* amorphous form of InGaZnO4, O atom (bonded to 1 In, 1 Ga and 1 Zn; 2.38 Å from the defect) at an O vacancy (charge +2; the missing O was bonded to 1 In and 2 Zn; nearest metals In at 2.2 Å, Zn at 2.4 Å, Zn at 2.5 Å, Ga at 2.7 Å and Ga at 2.8 Å): DFT-r2SCAN (remark: not checked against measurements; a learned potential made the glass; without the cell's charged background, about 0.2 eV higher per unit of positive charge; with the core hole its sign may differ) initial-state contribution to the O 1s binding energy shift from the average over O atoms in the defect-free film 0.37 eV, O 1s BE shift (initial state only, same atom, defective minus pristine) 0.41 eV